Simulation summary

| formula | symmetry | case | method | remark | E$_{f}$ [eV] |
|---|---|---|---|---|---|
| lanthanum iridium phosphide (La$_{3}$Ir$_{4}$P$_{4}$) | Immm | neutral nitrogen at an interstitial site, 33-atom simulation cell, with respect to the elemental phases | HSE | doubtful: it includes the strain energy of another functional's geometry | 0.68 |
| hafnium tantalum tin sulfide (Hf$_{2}$TaSnS$_{8}$) | P3m1 | neutral sulfur monovacancy (site 7 of 8), 48-atom simulation cell, with respect to the elemental phases | r²SCAN+SOC | doubtful: it includes the strain energy of another functional's geometry | 4.29 |
| potassium copper hydride (KCuH$_{2}$) | C2/m | neutral hydrogen monovacancy (site 1 of 2), 32-atom simulation cell, with respect to the elemental phases | HSE | doubtful: it includes the strain energy of another functional's geometry | 1.35 |
| hafnium zirconium titanium nitride (HfZrTi$_{2}$N$_{4}$) | P4/mmm | neutral nitrogen monovacancy (next to 4 Hf and 2 Ti), 32-atom simulation cell, with respect to the elemental phases | HSE | doubtful: it includes the strain energy of another functional's geometry | 3.40 |